Simulation summary

According to r2SCAN+rVV10, CaNiC2 (Amm2) has a V/N of 12.3 Å^3/atom. According to PET-MAD-S 1.6+D3(BJ) (machine-learned potential), Be4Te3Se (Amm2) has a V/N of 21.8 Å^3/atom. According to PET-OMat-S (machine-learned potential), La3Fe6SiGe2 (C2/m) has a V/N of 19.0 Å^3/atom. At the PET-MAD-S 1.6 (machine-learned potential) level, ordered MgSe0.5Te0.5 (P4/mmm) shows a V/N of 23.5 Å^3/atom.